Simulation summary

1. clean monoclinic HfO$_2$(-111) surface, Ga atom (bonded to 3 C, and to O of the surface) of intact adsorbed GaMe3, surface concentration Γ = 0.76 nm⁻²: r2SCAN on r2SCAN+rVV10 geometries Bader charge of Ga (ground state) 1.40 e, Bader charge of Ga (with the core hole, counting its charge) 1.69 e, adsorbate's gain of Bader electrons with the core hole (which overstates the charge transfer) 0.19